Computed values

Crystal  Symmetry  System  Functional  Result
AuNiIn  F-43m, #216  -  r2SCAN  formation energy 0.10 eV per atom
MgZn2SeTe2  Imm2, #44  using the CdZn2SeTe2 cell parameters  GLLB-SC  calculated band gap 2.59 eV
NbSb  P213, #198  -  rSCAN  density of states within about 0.2 eV of the Fermi level 0.757 states/eV per atom
Ti3STe5  P3m1  on the lattice of Zr3STe5  r2SCAN+rVV10  lowest optical phonon at the zone centre (negative if imaginary) 14.71 cm⁻¹